We ran phonons alone in r2SCAN, at 300 K on LaNi2Al3 (Cmcm) and found that its r2SCAN electron mean free path at 300 K is 9.3 nm.
We ran phonons alone in r2SCAN, at 300 K on orthorhombic SrMg₄Ge (Cmcm, #63) and found that its r2SCAN electron mean free path at 300 K is 14.3 nm.
When tetragonal BaZnSn₃ (I4mm, #107) is calculated with phonons alone in r2SCAN, at 300 K, the r2SCAN electron mean free path at 300 K is 7.7 nm.
We ran phonons alone in r2SCAN, at 300 K on rhombohedral LiOs₂Be₇Si₂ (R3m, #160) and found that its r2SCAN electron mean free path at 300 K is 6.9 nm.
When tetragonal SrNiSi₃ (I4mm, #107) is calculated with phonons alone in r2SCAN, at 300 K, the r2SCAN electron mean free path at 300 K is 8.3 nm.
When cubic MgZnSi (F4̄3m, #216) is calculated with phonons alone in r2SCAN, at 300 K, the r2SCAN electron mean free path at 300 K is 13.7 nm.
We ran phonons alone in r2SCAN, at 300 K on hexagonal BaPt₃Be₂ (P6/mmm, #191) and found that its r2SCAN electron mean free path at 300 K is 12.8 nm.
When cubic MgPd₆Pb (Fm3̄m, #225) is calculated with phonons alone in r2SCAN, at 300 K, the r2SCAN electron mean free path at 300 K is 9.1 nm.
We ran phonons alone in r2SCAN, at 300 K on orthorhombic Ho₂Ni₂AlB₆ (Cmmm, #65) and found that its r2SCAN electron mean free path at 300 K is 8.0 nm.
We ran phonons alone in r2SCAN, at 300 K on tetragonal AlZr₂SiTe₂ (P4̄m2, #115) and found that its r2SCAN electron mean free path at 300 K is 12.7 nm.
When hexagonal LiNi₄Sn₅ (P6̄m2, #187) is calculated with phonons alone in r2SCAN, at 300 K, the r2SCAN electron mean free path at 300 K is 11.1 nm.
When rhombohedral Sc₄N₃S (R3̄m, #166) is calculated with phonons alone in r2SCAN, at 300 K, the r2SCAN electron mean free path at 300 K is 14.1 nm.
We ran phonons alone in r2SCAN, at 300 K on trigonal K₅Li₅Sb₂ (P3̄m1, #164) and found that its r2SCAN electron mean free path at 300 K is 32.0 nm.
When cubic Pd₃In (Pm3̄m, #221) is calculated with phonons alone in r2SCAN, at 300 K, the r2SCAN electron mean free path at 300 K is 13.0 nm.
We ran phonons alone in r2SCAN, at 300 K on Os2Au3Al3 (P4/mmm) and found that its r2SCAN electron mean free path at 300 K is 11.8 nm.
We ran phonons alone in r2SCAN, at 300 K on hexagonal SrZnSi (P6₃/mmc, #194) and found that its r2SCAN electron mean free path at 300 K is 10.8 nm.
When hexagonal LaTiSn₃ (P6₃/mmc, #194) is calculated with phonons alone in r2SCAN, at 300 K, the r2SCAN electron mean free path at 300 K is 12.2 nm.
When hexagonal Pd2Ge (P-62m) is calculated with phonons alone in r2SCAN, at 300 K, the r2SCAN electron mean free path at 300 K is 10.8 nm.
We ran phonons alone in r2SCAN, at 300 K on BaMg2 (P63/mmc) and found that its r2SCAN electron mean free path at 300 K is 4.7 nm.
We ran phonons alone in r2SCAN, at 300 K on trigonal ZrTa₂Tc₂Os (P3̄m1, #164) and found that its r2SCAN electron mean free path at 300 K is 42.3 nm.
We ran phonons alone in r2SCAN, at 300 K on YCuSi (P63/mmc) and found that its r2SCAN electron mean free path at 300 K is 8.5 nm.
We ran phonons alone in r2SCAN, at 300 K on hexagonal Ni₃In₂Ga (P6/mmm, #191) and found that its r2SCAN electron mean free path at 300 K is 20.2 nm.
We ran phonons alone in r2SCAN, at 300 K on Zr₂CSe MAX phase (P6₃/mmc, #194) and found that its r2SCAN electron mean free path at 300 K is 20.3 nm.
When tetragonal ZrTi₃As₂ (I4mm, #107) is calculated with phonons alone in r2SCAN, at 300 K, the r2SCAN electron mean free path at 300 K is 5.5 nm.
When tetragonal ZrIn₃ (I4/mmm, #139) is calculated with phonons alone in r2SCAN, at 300 K, the r2SCAN electron mean free path at 300 K is 13.8 nm.
We ran phonons alone in r2SCAN, at 300 K on BaNiSn2Sb (I4mm) and found that its r2SCAN electron mean free path at 300 K is 14.0 nm.
When cubic Ti₄C₃N (Pm3̄m, #221) is calculated with phonons alone in r2SCAN, at 300 K, the r2SCAN electron mean free path at 300 K is 10.0 nm.
When orthorhombic SrAg₂ (Imma, #74) is calculated with phonons alone in r2SCAN, at 300 K, the r2SCAN electron mean free path at 300 K is 19.2 nm.
When hexagonal CsK₂ (P6₃/mmc, #194) is calculated with phonons alone in r2SCAN, at 300 K, the r2SCAN electron mean free path at 300 K is 27.7 nm.
We ran phonons alone in r2SCAN, at 300 K on tetragonal lanthanum dichloride (I4/mmm, #139) and found that its r2SCAN electron mean free path at 300 K is 9.3 nm.
We ran phonons alone in r2SCAN, at 300 K on hexagonal La₂Re₂I (P6₃/mmc, #194) and found that its r2SCAN electron mean free path at 300 K is 3.0 nm.
When cubic MgPd₃H (Pm3̄m, #221) is calculated with phonons alone in r2SCAN, at 300 K, the r2SCAN electron mean free path at 300 K is 4.4 nm.